First-principles data

Compound & Symmetry & System & Method & Work function φ [eV] \\
\hline
Fe3Al & Fm-3m & (110) surface, 8.0 Å film & r²SCAN & 4.78 \\
NiAs-type NiBi & - & (11-20) face, 4.1 Å film & r²SCAN & 3.95 \\
ordered WGe$_{0.5}$Si$_{1.5}$ & #99 & (110) face, 6.9 Å film & GGA-PBE & 4.34 \\
ordered W$_{0.5}$Mo$_{0.5}$Si$_{2}$ & #67 & (110) face, 3.9 Å film & WC & 5.04 \\
Li$_{2}$Ga & - & slab cut parallel to the (010) plane, about 9 Å thick, with Zn for the outermost Li & GGA-PBE & 4.17 \\
RuNiGeSi & #4 & (001) face, 14.1 Å film & GGA-PBEsol & 4.75 \\
RuFe$_{2}$Ni & #123 & (110) face, 4.2 Å film & GGA-PBE & 4.72 \\
Ni$_{3}$Al$_{4}$ & #12 & (110) face, 10.9 Å film & GGA-PBEsol & 4.33 \\
ordered Si$_{1.5}$Ge$_{0.5}$C & #119 & (100) face, 4.9 Å film & GGA-PBE & 5.09 \\
ordered CoGe$_{0.5}$Si$_{0.5}$ & #4 & (001) face, 13.5 Å film & r²SCAN & 4.60 \\
Nb$_{2}$WMo$_{2}$ & #166 & (0001) face, 9.2 Å film & r²SCAN & 3.88 \\
GeSi5C2 & R3m & (11-20) surface, 4.9 Å film & GGA-PBEsol & 4.91 \\